Simulation summary

- Si(111) with one Si-H bond per outermost atom, of which 2.6 per nm² are converted to Si-Br, recoil ejection of SiBr from the surface, single trajectory, recoil energy 18.73 eV, whole SiBr group kicked along the outward surface normal, 3 Si–Si bonds to the surface, group's Si atom 2.25 Å below the topmost atom, 1.15 nm² cell, 0 K: r2SCAN molecular dynamics strongest force attracting the SiBr species back towards the surface 4.82 eV/Å, SiBr displacement along the outward normal at peak force 1.13 Å, outgoing polar angle θ_out of SiBr at the point of escape 0 degrees, parallel kinetic energy E∥ of SiBr on clearing the surface 0.00 eV, ro-vibrational KE of SiBr upon detachment from the surface 0.01 eV, lattice kinetic energy as the departing SiBr clears the slab 0.32 eV